{"compound": "CoScSi(010) slab", "space_group": "#62", "system": "film thickness 6.0 Å", "method": "PBE", "average DOS within approximately ±0.2 eV of the Fermi level [states/eV per atom]": 0.717}
{"compound": "RhCo", "space_group": "R-3m", "system": "(11-20) surface, 7.9 Å film", "method": "PBE", "surface energy γ [J/m2]": 2.2}
{"compound": "MoTaTeSe₃", "system": "sheet", "method": "PBEsol+SOC", "remark": "doubtful: it includes the strain energy of another functional's geometry", "formation energy per atom [eV per atom]": -0.6}
{"compound": "SnPb₂S₂Se(010) slab", "space_group": "#8", "system": "film thickness 8.5 Å", "method": "PBE", "electron affinity [eV]": 3.4}